[HSE06 hybrid DFT] H interstitial in low-density amorphous InGaZnO4 (4.75 g/cm³), 168-atom model no. 4, EF = E_CBM, chemical potential from ½H2 (remark: a learned potential made the glass; not checked against measurements): formation energy at the most stable site in charge state +1 = -0.99 eV, energy of formation at the most favourable site (charge -1, only the hydride included at -1) = -0.13 eV, formation energy of a hydroxyl with two nearby trapped electrons at the most stable site in charge state -1 = -0.57 eV